{"compound": "dissociation of adsorbed SiH2OH into adsorbed SiHOH and H on Ru(10-11)", "method": "harmonic transition-state theory on r²SCAN+rVV10//rev-vdW-DF2", "remark": "the same calculation in rev-vdW-DF2 missed its lab check on barriers", "log10 of the forward rate constant in s⁻¹ (200 °C)": 12.8, "log10 of the forward rate constant in s⁻¹ (300 °C)": 12.8, "log10 of the forward rate constant in s⁻¹ (400 °C)": 12.8, "log10 of the backward rate constant in s⁻¹ (300 °C, per site at unit coverages)": 9.6}
{"compound": "a single Si adatom on bare WC(0001), ending in W", "method": "r²SCAN+rVV10", "distance to the nearest W atom (at its lowest site) [Å]": 2.44, "height above the clean surface's outermost atom (at its lowest site) [Å]": 1.92, "Bader charge (at its lowest site) [e]": -0.27, "magnitude of its Hirshfeld spin moment (at its lowest site) [μB]": 0.00}